{"compound": "N on O's site with added H near the interface of amorphous Al2O3 on amorphous In3GaZn2O8", "system": "6.9 Å into the amorphous In3GaZn2O8 from interface 1", "method": "r2SCAN meta-GGA", "remark": "one site in one model; its depth differs with its charge; this method missed its lab check", "equilibrium O-H bond length, charge state +6 [Å]": 0.981, "O-H stretch harmonic vibrational frequency in the +6 charge state [cm⁻¹]": 3443, "anharmonic ν(O-H), q = +6 [cm⁻¹]": 3178, "harmonic O–deuterium stretch wavenumber, q = +6 [cm⁻¹]": 2506, "O-D stretch frequency including anharmonicity, defect charge +6 [cm⁻¹]": 2367}
{"compound": "oxygen vacancy with incorporated hydrogen near the interface between amorphous HfO2 and the amorphous Al2O3 beneath it", "system": "5.5 Å deep in a-HfO2, measured from interface 1", "method": "r2SCAN meta-GGA", "remark": "one site in one model; the passivant doesn't stay bonded at the defect; this method missed its lab check", "equilibrium O-H bond length, charge state +3 [Å]": 0.985, "O-H stretch harmonic vibrational frequency in the +3 charge state [cm⁻¹]": 3358, "anharmonic ν(O-H), q = +3 [cm⁻¹]": 3064, "harmonic O–deuterium stretch wavenumber, q = +3 [cm⁻¹]": 2444, "O-D stretch frequency including anharmonicity, defect charge +3 [cm⁻¹]": 2291}